Calculated properties

crystal	symmetry	method	⟨d⟩ from the Cs site to its 9 NNs [angstrom]
CsNaGe2H6	Pm	r2SCAN meta-GGA	3.216
Cs2NaRhI4Br2	#12	r2SCAN meta-GGA	3.971